{"compound": "willemite-II Si3N4", "method": "revPBE+D3(BJ)", "remark": "doubtful: it includes the strain energy of another functional's geometry", "ΔE relative to P31c [meV/atom]": 50.91}